{"compound": "ordered Hf0.25Ti0.75O2", "space_group": "C2/m", "system": "+1.5% axial strain along [001] at fixed cross-section", "method": "DFT (PBE)", "mh* (harmonic average over directions) [m_e]": 3.673, "strain energy per atom [meV per atom]": 2.034, "longitudinal stress in uniaxial tension (+) or compression (−) [GPa]": 3.825}
{"compound": "PbTi2SnO6", "space_group": "P4mm", "system": "+1.5% biaxial strain in the (110) plane", "method": "r2SCAN meta-GGA", "mh* (harmonic average over directions) [m_e]": 0.542, "strain energy per atom [meV per atom]": 1.888, "half-trace of the in-plane stress tensor (compression negative) [GPa]": 1.770}